Calculated properties

At the HSE06 level, As substituting for Sn (site 5 of 6) in Sn3Ge3Si (space group Cm) (1 in 18) shows a substitution energy of 0.60 eV.
At the LDA level, a substitutional Ni impurity at the Co site (6-fold site) in hafnium cobalt germanide Hf$_4$Co$_7$Ge$_6$ (space group Im$\bar{3}$m) (1 in 14) shows a density of states within about 0.4 eV of the Fermi level of 0.538 states/eV per atom.